Simulation summary

chalcopyrite CdGeP2 (I-42d), (110) surface, 10.1 Å film
functional: PBE
electron affinity χ: 4.4 eV
observed: CdGeP2 (chalcopyrite, I-42d): electron affinity = 3.98 eV

BaLi₂GeS₄(100) surface (I4̄2m, tetragonal), 16.7 Å film
functional: r²SCAN
electron affinity χ: 3.8 eV

Bi4S3Se3 (C2/m), sheet, 2 layers
functional: r2SCAN+D3(BJ)
electron affinity χ: 5.1 eV

Sb2SSeTe, sheet
functional: PBEsol
remark: doubtful
electron affinity χ: 4.5 eV